DFT results

[DFT-r2SCAN] HfAg₂Cl₆, two-dimensional crystal: CBM depth below vacuum = 4.11 eV
[DFT-r2SCAN] ordered CdGeAs₀.₅P₁.₅ in C2: mean interatomic distance between phosphorus and its 4 nearest neighbouring atoms = 2.455 Å, mean interatomic distance between arsenic and its 4 nearest neighbouring atoms = 2.535 Å
[DFT-r2SCAN] Au₃Mg₄Ge in P4/mmm, V_Au[0] (next to 6 Au and 8 Mg), 32-atom supercell: mean radial displacement of the defect's first coordination shell (positive outward) = -0.028 Å, maximum host-atom displacement Δr_max = 0.128 Å
[vdW-DF-C09] TaPt5, (110) film, about 14 Å thick ({311} on the underlying cubic axes), with Pd for the outermost Pt: DOS within ~0.2 eV of EF = 0.608 states/eV per atom
[DFT-r2SCAN] CaAs2 in Pnma, Ge substituting for As (7-fold site), 1 in 16: substitution energy = 0.70 eV
[HSE06+D3(BJ)] NbCoTe2 in Cmce, sheet, 1 layer: DOS within ~0.2 eV of EF = 0.331 states/eV per atom
[PET-OMAD-S (machine-learned potential)] La₄AsTe₇ in P-4m2, Asᵢ[0], 24-atom supercell, elemental reference states (remark: doubtful: the cell's symmetry or starting geometry may have kept it from a lower structure): energy of formation = 1.88 eV
[DFT (LDA)] CdLi₂Sb in Fm-3m: DOS within ~0.2 eV of EF = 0.250 states/eV per atom
[DFT-PBEsol] CuPt₂Hf, (100) surface slab, thickness ≈ 8 Å, indexed as {110} in the underlying tetragonal cell, Zn substituted for the outermost Cu: calculated energy band gap = 0.00 eV
[DFT-HSE06] Pb₂AlHf₅, (101) surface slab, roughly 7 Å in thickness, outermost Pb sites occupied by Bi: WF = 3.59 eV
[SevenNet-0 (machine-learned potential)] Cu₂Fe₄Sc₅Zr in I4/mmm: V/N = 16.1 A^3/atom
[TM] GeSe2 in Fdd2: calculated largest energy gap near the Fermi level = 1.752 eV, calculated E_LUMO − E_HOMO = 1.752 eV [experiment: GeSe2 (amorphous): optical gap = 2.24 eV (298 K, approximate)]
[DFT-r2SCAN] PdVNb₆ in I4/mmm, Cu_Pd, substitution level 1/4: DOS within ~0.4 eV of EF = 1.015 states/eV per atom
[r2SCAN+SOC] HgMg₂Se₃ in Cc: calculated direct gap Eg,dir = 1.635 eV
[DFT-PBEsol] Al₂Ti in I4/mmm, Hg_Al, substitution level 1/18: substitution energy = 0.39 eV
[SevenNet-l3i5 (machine-learned potential)] OsRb₂F₆ in Fm-3m: isotropic shear modulus μ (Hill approximation) = 7.17 GPa, Young's modulus (Voigt–Reuss–Hill average) = 18.45 GPa, elastic stiffness c11 = 21.91 GPa, elastic stiffness c12 = 10.64 GPa, elastic stiffness c44 = 8.43 GPa, Hill-averaged Poisson ratio = 0.286
[DFT-r2SCAN] LuLaO₃ in P3m1, (11-20) face, film thickness 7.5 Å: valence band maximum below the vacuum level = 4.30 eV
[DFT-r2SCAN] GaNi₂Ca in P6₃/mmc, (10-10) face, film thickness 10.6 Å: E_surf = 1.72 J m-2
[GAM] SrYAuSe3 in P21/m, (010) surface, 4.1 Å film: valence band maximum below the vacuum level = 4.99 eV
[DSH] TlCoB2O6 in R-3: calculated largest energy gap near the Fermi level = 4.745 eV, calculated E_LUMO − E_HOMO = 4.745 eV
[r2SCAN+SOC] RuSrGe₃ in I4mm, (100) face, film thickness 6.6 Å: E_surf = 0.93 J m-2
[DFT-HSE06] orthorhombic LaScO3 in Pnma, Se substituting for O (4-fold site), 1 in 24: substitution energy = 4.99 eV
[DFT-r2SCAN] hexagonal ZrP, Sb_P (site 1 of 2), substitution level 1/16: DOS within ~0.4 eV of EF = 0.330 states/eV per atom
[DFT-PBEsol] NiV₃O₈ in C2, Ni_V[0] (site 1 of 2), 24-atom supercell, elemental reference states: energy of formation = 5.82 eV
[DFT-PBEsol] SnGa₃Ni₄Sr₂ in C222, Cu_Ni (site 2 of 3), substitution level 1/12: DOS within ~0.4 eV of EF = 0.578 states/eV per atom
[DFT-PBEsol] Cd₂BeMgTe₄ in P1, P_Te (site 1 of 4), substitution level 1/16: substitution energy = 1.38 eV
[r2SCAN+D3(BJ)] AsSeCl in P3m1, two-dimensional crystal, 1 monolayer: calculated direct gap Eg,dir = 2.266 eV
[PET-OMAD-S (machine-learned potential)] AuV₂S₄ in Imm2: minimum optical phonon frequency ω_min at the Γ point (imaginary modes negative) = 65.46 1/cm
[LAK] Ge3Pb5 in Fmm2: DOS within ~0.4 eV of EF = 0.233 states/eV per atom
[MACE-MPA-0 (machine-learned potential)] In₂ScN₃ in P-3m1, Mg_Sc, substitution level 1/4: substitution energy = 2.22 eV
[AM05] 6H-SiC in P6₃mc: calculated largest energy gap near the Fermi level = 1.911 eV, calculated E_LUMO − E_HOMO = 1.911 eV [experiment: band gap = 2.86 eV (6H, 300 K)]
[r2SCAN+rVV10] PdFe₂Ti₃ in P4/mmm: DOS within ~0.2 eV of EF = 0.527 states/eV per atom